Crystal, Symmetry, Case, Functional, Remark, Result
aqueous cleavage of the Si-Br bond of Si(SiH3)3-Br (a cluster model of silicon after a halogen's etch) by water (helped by F⁻), -, "3 additional explicit water molecules, 1 M etchant, associative mechanism", PBE0-D3(BJ)/SMD//B3LYP-D4, "this method missed its lab check; no saddle was found, so a constrained structure stands in for it; in ωB97M-V/SMD it lies below a neighboring minimum, so is no barrier from that side", G(TS1) − G(separated reactants) for Si–O formation at 25 °C 29.2 kJ/mol
Si–Ge bond cleavage in SiH2(OH)-Ge(SiH3)3 (a cluster model of SiGe) by F⁻ in aqueous solution, -, "3 additional explicit water molecules, 1 M etchant, associative mechanism", ωB97M-V/SMD//B3LYP-D4, this method missed its lab check; ωB97M-V's barriers for Ge and SiGe are far above those from measured etch rates, Gibbs energy of activation at 25 °C taken as the largest increase from the reactants or any preceding minimum 44.0 kJ/mol; log10(k_Eyring/s⁻¹) per bond at 25 °C with 1 mol/L etchant 5.1; log10 of the dilute-limit bimolecular TST rate constant per bond in M⁻¹ s⁻¹ at 25 °C 5.1
substitutional defect (OH)_S in an unsupported 2H-MoS2 monolayer, -, -, r2SCAN+rVV10, the carrier is lower when delocalised; such values missed their lab check, (0/1−) defect level above the top of the valence band 2.17 eV; (0/1−) defect level below the bottom of the conduction band -0.40 eV; ε(0/-1) vs. vacuum -3.99 eV
the gas-phase dissociative ionization e⁻ + Mo(NtBu)2(NMe2)2 → Mo(NtBu)2(NMe2)⁺ + NMe2 + 2 e⁻, -, -, B2GP-PLYP-D3(BJ)//ωB97X-D3(BJ), not checked against measurements, reaction threshold energy from thermochemistry at 0 K 9.39 eV
"uncovered, distorted (100) face of TaN in its cubic phase", -, "Si atom (in H4NSi2; bonded to H and N, and to 2 N of the surface) of reacted trisilylamine (split into SiH2 (on N and Ta), 3 × H (on Ta) and H4NSi2 (on N and Ta)), coverage = 0.65/nm2", PBEsol ΔSCF on r2SCAN+rVV10 geometries, "not checked against measurements; the thin slab distorts; the surface is metastable, as it has a lower form; the slab is probably too thin, so it may be 0.4 eV off; other products may be lower", ΔBE(Si 2p3/2) vs. Si bonded to 3 H and N in SiH3(NSi2H6)(g) (adsorbate-free surface work function added) -2.38 eV
(110) surface of molybdenum with a 2×1 superstructure of oxygen in threefold hollows at half-monolayer coverage, -, "surface Mo atom (bonded to H, O and 10 Mo, and to Cl of the adsorbate; 1.1 Å below the adsorbate-free surface's top heavy atom) beside reacted HCl (split into Cl (on Mo) and H (on Mo)), coverage = 0.89/nm2", r2SCAN ΔSCF on r2SCAN+rVV10 geometries, other products may be lower, "BE(Mo 3d5/2) relative to the Fermi edge with single-line experimental calibration 228.27 eV; Mo 3d5/2 binding energy shift relative to the substrate peak 0.38 eV; Mo 3d5/2 core-level shift excluding final-state screening, relative to the same line of the substrate 0.52 eV; final-state component of the Mo 3d5/2 CLS (referenced to the substrate line) -0.14 eV"
zinc-blende gallium monoarsenide, F-43m, "H-vacancy pair (H_i–V_Ga), charge -1, spin 1/2, about Cs symmetry, nucleus: As with 4 Ga at 2.45 to 2.47 Å, 4.14 Å from the atom with the most spin, mean of 2 alike", PBEsol on HSE06 geometries, probably depends on the cell's size; the isotropic part lacks core polarization; in a test radical the isotropic part was over 25% off the all-electron value, Fermi contact hyperfine constant of ⁷⁵As 6.79 MHz; ⁷⁵As dipolar hyperfine coupling A_dip (A∥ = A_iso + 2A_dip) 9.51 MHz
the aqueous cleavage of the Si-N bond of Si(NH2)3-N(SiH3)2 (a cluster model of silicon nitride) by H2SO4, -, "3 further explicit waters, etchant at 1 mol/L, its parts already together, an alternative to the lowest path found, associative path", r2SCAN-D4/SMD//B3LYP-D4, this method missed its lab check; ωB97M-V's Si-N barriers are far below those from measured etch rates, Gibbs energy of activation at 25 °C taken as the largest increase from the reactants or any preceding minimum 71.9 kJ/mol
bixbyite diindium trioxide, -, "S on the O site (S_O), charge +3, spin 1/2, about C1 symmetry, nucleus: In with 5 O at 2.07 to 2.25 Å and 1 S at 2.63 Å, 2.63 Å from the atom with the most spin", DD-PBE0 on HSE06 geometries, this charge is never the stable one; the isotropic part lacks core polarization, "isotropic hyperfine coupling constant a_iso for ¹¹⁵In -91.4 MHz; axial component of the ¹¹⁵In hyperfine tensor, (A∥ − a_iso)/2 2.90 MHz"
the gas-phase dissociation ZnEt(NHMe) → ZnEt + NHMe, -, -, ωB97M-V//ωB97X-D3(BJ), not checked against measurements, BDE(0 K) 3.18 eV
"HCO(ads) → CH(ads) + O(ads) on NiSi(010) (Ni/Si termination, b < a < c)", -, -, harmonic transition-state theory on RPBE//rev-vdW-DF2, -, "log10 of the forward rate coefficient in s⁻¹ at 200 °C 3.1; log10 of the forward rate coefficient in s⁻¹ at 300 °C 4.9; log10 of the forward rate coefficient in s⁻¹ at 400 °C 6.1; log10 of the reverse rate constant in s⁻¹ at 300 °C, per site at unit coverages -5.0"
bare (0001) face of ruthenium, -, "reaction HfCp(NMe2)3 → Hf(C5H5)(NMe2)2* + NMe2* (HfCp(NMe2)3 = (cyclopentadienyl)tris(dimethylamido)hafnium) at a full inhibitor layer of 1-hexyne (bound by BuCCH → C6H9* + ½ H2; 6.3 per nm²), lateral cell area 1.57 nm², under 10 Pa of gas", transition-state theory on optB88-vdW//r2SCAN+rVV10, "not checked against measurements; a surface atom is drawn up, over an unknown barrier; from a constrained structure, not a true saddle; with estimated vibrations", "log10 of the first-order rate constant for reaction of the adsorbed species, in s⁻¹, at 250 °C -80.4"
gas-phase dissociation Mo(CO)2(CNMe) → Mo(CO)(CNMe) + CO, -, CNMe: methyl isocyanide, r2SCAN-D4//ωB97X-D3(BJ), not checked against measurements; a ground state's spin is unsure, BDE(0 K) 2.73 eV
α-quartz SiO2, P3221, "B on Si's site next to N on O's site, charge 0, spin 1, about C1 symmetry, nucleus: O with 1 B at 1.42 Å and 1 Si at 1.60 Å, 2.43 Å from the atom with the most spin", DFT-HSE06, "the ground state is unsure; HSE06, which gave the structure, may spread the hole too far", p-orbital spin population in the atom's PAW sphere 0.027 electrons
bare (0001) face of cobalt, -, "reaction Hf(NMe2)4 → Hf(NMe2)3* + NMe2* (Hf(NMe2)4 = tetrakis(dimethylamido)hafnium) at a full inhibitor layer of acetic acid (bound by AcOH → C2H3O2* + ½ H2; 6.8 per nm²), less one molecule per cell,, slab cell with a surface area of 1.47 nm²", optB88-vdW//r2SCAN+rVV10, not checked against measurements, reaction energy from the separated reactants to the adsorbed products -1.05 eV
bare W(110), -, "butylamine adsorbed, 1.13 nm² cell", transition-state theory on rev-vdW-DF2//r2SCAN+rVV10, this method missed its lab check on desorption, "activation energy of non-dissociative desorption at 250 °C (Arrhenius) 1.51 eV; 150 °C rate constant for desorption as the intact molecule, as log10(k/s⁻¹) 0.0; 250 °C rate constant for desorption as the intact molecule, as log10(k/s⁻¹) 3.5; 350 °C rate constant for desorption as the intact molecule, as log10(k/s⁻¹) 5.8; 450 °C rate constant for desorption as the intact molecule, as log10(k/s⁻¹) 7.5"
TaCl2 + F channel of gas-phase TaFCl2 dissociation, -, -, ωB97M-V//ωB97X-D3(BJ), not checked against measurements; a ground state's spin is unsure; spin-contaminated, BDE(0 K) 6.56 eV
gas-phase oxidative addition of SiH2Cl2 to W(CO)5 to form W(SiH2Cl)Cl(CO)5, -, -, PW6B95-D3(BJ)//ωB97X-D3(BJ), the same calculation in ωB97M-V missed its lab check on transition metals' reaction enthalpies, ΔH_rxn at 298 K -32.6 kJ/mol
V2AlC, P63/mmc, Co on V's site, optB86b-vdW on r2SCAN geometries, -, magnetic moment on the Co atom 0.0 μ_B
amorphous Al2O3 with 7.2×10¹⁴ OH/cm², -, "reaction O-H* + MoOCl4 → O-MoOCl3* + HCl at a full inhibitor layer of acetylacetone (enol) (bound by Hacac + OH* → C5H7O2* + H2O; 3.6 per nm²), lateral cell area 1.11 nm², under 10 Pa of gas", transition-state theory on r2SCAN+rVV10, "not checked against measurements; from a constrained structure, not a true saddle; one patch of a glass that a learned potential made; the slab has a lower form; with estimated vibrations", log10 of the reactive sticking coefficient at 400 °C -13.6
rutile TiO2 with 1 Sr for Ti and 1 O vacancy in 16 formula units, -, "lowest arrangement found, stress-free, space group Cm, the ideal rutile cell's axes a ≤ b, single domain at 0 K and fixed strain", DFT (LDA), "the same calculation in r2SCAN+rVV10 missed its lab check; the rutile cell is partly reconstructed; the rutile cell can't hold a distortion that may lower it; the cell is polar, so this may be a frozen ferroelectric's response; undoped rutile TiO2 comes out much too soft", minimum principal static relative permittivity 74.0; second-largest eigenvalue of the total (electronic + ionic) dielectric tensor 109; static dielectric constant ε_s (largest principal component) 217
Si–N bond cleavage in the silicon nitride cluster model Si(NH2)3-NHSiH3 by HF with HCl in aqueous solution, -, "3 further explicit waters, etchant at 1 mol/L, its parts already together, a second alternative to the lowest path found, associative path", PBE0-D3(BJ)/SMD//B3LYP-D4, this method missed its lab check; ωB97M-V's Si-N barriers are far below those from measured etch rates, Gibbs energy of activation at 25 °C taken as the largest increase from the reactants or any preceding minimum 64.0 kJ/mol
"hydroxylated hexagonal La2O3(0001), with 10.0 OH per nm²", -, "reaction O-H* + HfCl4 → O-HfCl3* + HCl, 1.20 nm² cell", ωB97M-V//r2SCAN+rVV10, "not checked against measurements; other bonds change too; the slab has a lower form; the surface has many forms, and lower ones may exist", "reaction energy from the separated reactants to the adsorbed products -2.74 eV; reaction energy including product desorption, relative to the separated reactants -2.29 eV; product desorption energy 0.46 eV"
bare TiN(100), -, "C atom (bonded to 2 C and O, and to Ti of the surface) of intact adsorbed acetylacetone (enol), coverage 0.86 per nm²", PBEsol ΔSCF on r2SCAN+rVV10 geometries, not checked against measurements, "core-level C 1s binding-energy shift (relative to C bonded to O and 2 C in gaseous Hacac, 1.31, 1.38 and 1.49 Å from its heavy neighbours, after adding the adsorbate-free surface's work function) -4.59 eV"
a-Si3N4 slab terminated by NH2 (4.3 nm⁻²) and NH (4.3 nm⁻²), -, "reaction [C5HF6O2]* + Ru(tmm)(CO)3 → [C5HF6O2]Ru(tmm)(CO)2* + CO (Ru(tmm)(CO)3 = tricarbonyl(trimethylenemethane)ruthenium) at a full inhibitor layer of hexafluoroacetylacetone (enol) (bound by Hhfac + NH2* → C5HO2F6* + NH3; 1.7 per nm²), less one molecule per cell,, lateral cell area 1.16 nm², under 10 Pa of gas", transition-state theory on r2SCAN+rVV10, not checked against measurements; its edge-sharing tetrahedra may be unusually reactive; one patch of a glass that a learned potential made; the slab has a lower form; with estimated vibrations, "log10(ν / s⁻¹) of the reaction out of the adsorbed state at 250 °C 13.0; log10 of the first-order rate constant for reaction of the adsorbed species, in s⁻¹, at 250 °C -5.8"
mono-Cl-terminated Si(100)-(2×1) (one Cl bonded to each dimer atom), -, "etch step (*Ge)SiCl3 + *Ge-Cl → *Ge-*Ge + SiCl4(g) (SiCl4 leaving, with a neighbour's Cl; once the site has reacted with 2 Cl2; Ge in place of three of the site's Si neighbours), A = 1.18 nm² per surface cell", transition-state theory on rev-vdW-DF2//r2SCAN+rVV10, r2SCAN+rVV10 missed its lab check on barriers; includes the strain of a crowded layer, decimal logarithm of the rate constant for surmounting the barrier (s⁻¹) at T = 25 °C 7.9; decimal logarithm of the rate constant for surmounting the barrier (s⁻¹) at T = 250 °C 10.1; decimal logarithm of the rate constant for surmounting the barrier (s⁻¹) at T = 600 °C 11.3
zero-bias junction of FE ZrO2(111) (Pca2_1) with N-terminated MoN(0001) on both sides, -, "sharp-interface monodomain model, 6 cation planes, MoN (NiAs prototype) strained to the film's in-plane cell, cubic fluorite reference for P", r2SCAN+rVV10, not checked against measurements; an electrode reconstructed; the film became distorted at an interface, normal component of the electric field within the film (negative if directed against the polarisation) -2.1 MV/cm
gas-phase ion-pair formation e⁻ + ZnMe(CH2SiMe3) → Zn(CH2SiMe3)⁺ + CH3⁻ + e⁻, -, -, r2SCAN-D4//ωB97X-D3(BJ), not checked against measurements, reaction threshold energy from thermochemistry at 0 K 10.00 eV
adsorbed MoO2Cl2 on a bare monoclinic ZrO2 (-111) surface, -, "adsorbed without dissociation, 0.75/nm²", RPA@PBEsol//r2SCAN+rVV10, "not checked against measurements; at best metastable, as a reacted form is lower in r2SCAN+rVV10", E_ads (negative for stable adsorption) -2.73 eV
the reaction cyclo[C(CH2CH3)(SiH3)CHCHCHCH]* → cyclo[C(CH2CH3)(SiH2)CHCHCHCH]* + H* on Ni-terminated δ-Ni2Si(100) (axes b < a < c), -, -, rev-vdW-DF2, not checked against measurements, "surface reaction energy ΔE, each adsorbate in its own cell -0.19 eV"
180° domain boundary on (10-10) in wurtzite Al0.417Ga0.583N, -, "IDB* zigzag wall, one random alloy configuration, 216-site supercell", LDA on r2SCAN+rVV10 geometries, not checked against measurements, σ_DW 317 mJ/m²; mean areal energy barrier for flat-wall motion over one step 552 mJ/m²
w-Al0.67Sc0.33N:B with B at 16.7% of cation sites, -, "(0001) epitaxial film, +2% biaxial strain, alloy modeled by one Al24Sc16B8N48 SQS, polarization reversal of 48 formula units along the lowest path found without constraints", DFT-r2SCAN, not checked against measurements, ΔE_sw (switching barrier) 62.1 meV per formula unit